Formula & Symmetry & System & Theory & Remark & Result \\
\hline
CHC(O)CCHO* → CHCC(CH)O* + O* on Ir(100) & - & - & harmonic transition-state theory on rev-vdW-DF2 & this method missed its lab check on barriers; the barrier may be too low, as DFT didn't follow the whole path & log10 of the forward rate constant in s⁻¹ (200 °C) 2.2; log10 of the forward rate constant in s⁻¹ (300 °C) 4.1; log10 of the forward rate constant in s⁻¹ (400 °C) 5.5; log10 of the backward rate constant in s⁻¹ (300 °C, per site at unit coverages) 4.6 \\
threefold-coordinated Si atom (two Si neighbors, one O neighbor, one dangling bond) near the substrate interface in Si(001)/SiO2/HfO2 model 2 & - & 0.5 Å into the Si from interface 1, the upper (001) face of Si against SiO2, total charge 0, reaction: Si• + HF → Si-F + H & DFT-HSE06 & one path at one site in one model; the released atom ends up bonded, not free; an end point may not be fully relaxed; not checked against measurements & energy of the transition state relative to the neutral dangling bond alone and HF in the gas 0.79 eV; energy of the final state relative to the neutral dangling bond alone and HF in the gas -2.18 eV \\
SiO2(101) (α-cristobalite) with a surface hydroxyl density of 4.9 nm⁻² in the form of single silanols & - & etch step (*O)3Si(OH) + HF(g) + NH3(g) → (*O)2SiF(OH) + *OH + NH3(g) (HF breaking the Si-O back bond, with NH3 as the proton's relay), cell area 1.63 nm² & ωB97M-V//r2SCAN+rVV10 & r2SCAN+rVV10 missed its lab check on barriers; a barrierless path may exist; a higher saddle may lie on the way; the saddle covers only a later part of the step & transition-state energy (relative to the separated reactants) -0.56 eV \\
N3≡Ga• + OH near the polar-face Si3N4/Al0.25Ga0.75N interface & - & in Al0.25Ga0.75N, 0.6 Å from the metal-polar Al0.25Ga0.75N(0001)/Si3N4 interface (no. 1) & TASK & one site in one model; shallow levels aren't counted; a lower structure may be missing; the passivant also bonds to other atoms; the carrier is trapped on other atoms nearby; its depth differs with its charge & stable charge with the Fermi level at the VBM of Al0.25Ga0.75N 2 e; stable charge with the Fermi level at the CBM of Al0.25Ga0.75N 0.00 e \\
As1 Ga1 & - & B_i defect, charge state -1, free-carrier scattering neglected & r2SCAN + T-matrix and Boltzmann transport & this method missed its lab check on dopants that give free carriers; the defect's scattering is probably a little low & threshold defect concentration (lowering the lattice thermal conductivity at 300 K by 10%) 3.2e+18 cm⁻³; threshold defect concentration (lowering the lattice thermal conductivity at 300 K by 50%) 4.5e+19 cm⁻³ \\
Ag substituting for Ti in amorphous Ti42Si8N50 & - & averaged over the different sites & RPBE on r2SCAN geometries & not checked against measurements; a learned potential made the glass; other atoms move most in some hops; only 2 sites gave a value; sites were chosen for an easy hop of the host's atom & activation energy of the vacancy hop relative to Ti's own (barrier difference less binding) -0.44 eV \\
Ga1 In1 O4 Zn1 & P2/m & Va_Zn–W_In complex, Ga and Zn ordered in rows, charge 0, spin 1/2, on the In site with 6 O at a mean 2.19 Å, about C1 symmetry, nucleus: Zn with 5 O at 1.96 to 2.18 Å, 3.19 Å from the atom with the most spin & DD-PBE0 on HSE06 geometries & sensitive to the k-mesh & quadrupole coupling eQVzz/h of ⁶⁷Zn 15.5 MHz; net spin on the atom (in its Voronoi cell) 0.007 electrons \\
monoclinic HfO2 & - & Ta_i defect, ground-state configuration in each charge state & DFT-HSE06 & not checked against measurements & relaxation volume (charge +1, Fermi level at the valence band top) 13.5 Å³; relaxation volume (charge +1, Fermi level at the conduction band bottom) 13.6 Å³; slope of the formation energy with tensile biaxial strain in the (001) plane (charge +1, Fermi level at the valence band top) -189 meV/%; slope of the formation energy with tensile strain under uniaxial stress along [100] (charge +1, Fermi level at the valence band top) -49 meV/% \\
reaction TiCpCl3* → Ti(cyclo[CCHCHCHCH])Cl3* + H* on Si-terminated C54-TiSi2(111) precovered with 17.6 Ti per nm² & - & A = 1.36 nm² & harmonic transition-state theory on r2SCAN+rVV10//rev-vdW-DF2 & the same calculation in rev-vdW-DF2 missed its lab check on clean surfaces' barriers; only an estimate, as no saddle converged; may be too fast, as any rise to the separated fragments isn't counted; further bonds break past the saddle & log10 of the reaction probability per collision from the gas (300 °C) 0.0 \\
Hf(CH3)2Cp adsorbed on Hf/N-terminated HfN(100) & - & - & rev-vdW-DF2 & this method missed its lab check & formation energy (against Hf(s), CH4(g) and H2(g)) 4.10 eV \\
Si & - & Se_Si–S_Si complex, net spin moment: 0 μB for charge +2, 1 μB for charge +1 & DD-r2SCAN & - & mass-weighted displacement ΔQ between the charge states (+2/+1) 0.59 amu^½ Å; largest displacement of an atom between the charge states (+2/+1) 0.03 Å \\
In-Zn-O in the amorphous phase (In:Zn at. ratio 1:2) & - & O atom (neighbours Zn at 1.99 Å (which has 4 O), Zn at 2.07 Å (4 O), In at 2.10 Å (5 O), In at 2.11 Å (5 O)), quenched sample no. 6, free of defects, convolved with a 1 eV broadening function, energies calibrated on the observed peak of ZnO & LAK with a full core hole on r2SCAN geometries & such values missed their lab check; a learned potential made the glass & onset of the O K-edge absorption (where the cross-section reaches 0.25 Mb) 531.78 eV; centroid of the O K-edge absorption (over 528 to 548 eV) 538.44 eV; peak energy of the O K-edge absorption (1st of 3 peaks) 533.7 eV; peak energy of the O K-edge absorption (2nd of 3 peaks) 535.5 eV; peak energy of the O K-edge absorption (3rd of 3 peaks) 538.2 eV \\